When Mn substituting for Al at the Σ5 (210)[001] symmetric tilt grain boundary in CsCl-type NiAl (5.45 solute atoms per nm²) is calculated with PBEsol + Landauer transport (remark: the same calculation in r2SCAN missed its lab check on pure metals' clean boundaries; what a magnetic solute adds depends strongly on the functional; may not be converged), the RA_↑ is 2.02 fΩ m² and the spin-down resistance-area product is 2.10 fΩ m².
We ran r2SCAN + Landauer transport on Mn on the Al site at the Σ3 (112)[1-10] symmetric tilt GB in L1_2 Al3Sc (0.61 solute atoms per nm²) (remark: this method missed its lab check on pure metals' clean boundaries; what a magnetic solute adds depends strongly on the functional; may not be converged) and found that its RA_↑ is 3.69 fΩ m² and its spin-down resistance-area product is 3.75 fΩ m².